DFT results

breakdown of CH2OH already adsorbed on iridium (211) into CH2* and OH*
functional: harmonic transition-state theory on rev-vdW-DF2
remark: this method missed its lab check on barriers
200 °C forward rate constant, log10(k/s⁻¹): 8.6
300 °C forward rate constant, log10(k/s⁻¹): 9.5
400 °C forward rate constant, log10(k/s⁻¹): 10.1
log10(k_rev/s⁻¹) at 300 °C, per site at unit coverages: 1.2

MoI4* + SiCl3* -> MoI3* + SiCl3I* on Si-terminated Mo3Si (110)
functional: harmonic transition-state theory on RPBE//rev-vdW-DF2
lg(kf/s⁻¹) at 200 °C, site-normalised, unit coverages: 1.5
lg(kf/s⁻¹) at 300 °C, site-normalised, unit coverages: 3.5
lg(kf/s⁻¹) at 400 °C, site-normalised, unit coverages: 4.9